Calculated properties

CuAsTe (100) [Pnma] / r2SCAN / workfunction 4.44 eV
Ta3Ni2 (110) [I4/mmm], NSP calculation / r2SCAN / workfunction 4.71 eV
HoP (holmium phosphide) [Fm-3m], (100) facet / r²SCAN+rVV10 / workfunction 4.18 eV
CsCl-type scandium antimonide (210) / r²SCAN+rVV10 / workfunction 4.06 eV
Sm2W3Si4 (100) [P21/c] / r2SCAN / workfunction 3.91 eV
Mo7Cr (01-11) [R-3m] / r2SCAN / workfunction 4.01 eV
Hf2V3Co [R-3m], (11-23) surface, no spin / r2SCAN / workfunction 3.76 eV
Yb5Si3 (100) [I4/mcm] / r2SCAN / workfunction 2.79 eV